According to DFT-r2SCAN, an H atom (of a hydroxyl; nearest O at 0.970 and 2.24 Å; its O has In at 2.17 Å (which has 5 O), In at 2.33 Å (6 O), In at 2.34 Å (5 O)) at interstitial H (charge +1; as a hydroxyl; nearest metals In at 2.5 Å, In at 2.5 Å, In at 2.6 Å, In at 2.7 Å and In at 3.5 Å) in a-In-Zn-O (cation ratio In:Zn = 1:2) (remark: such values missed their lab check, which had only other elements; a learned potential made the glass; includes a lasting rearrangement of the glass) has a quadrupole coupling C_Q of ²H of 0.286 MHz and a field-gradient asymmetry η of 0.01.

At the DFT-r2SCAN level, an H atom (of a hydroxyl; nearest O at 0.981 and 1.86 Å; its O has Ga at 2.00 Å (which has 5 O), In at 2.23 Å (6 O), Ga at 2.26 Å (6 O)) at interstitial H (charge +1; as a hydroxyl; nearest metals Ga at 2.4 Å, Ga at 2.6 Å, Ga at 2.7 Å, In at 2.8 Å and In at 2.9 Å) in a-In-Ga-O (cation ratio In:Ga = 1:5) (remark: such values missed their lab check, which had only other elements; a learned potential made the glass) shows a quadrupole coupling C_Q of ²H of 0.242 MHz and a field-gradient asymmetry η of 0.04.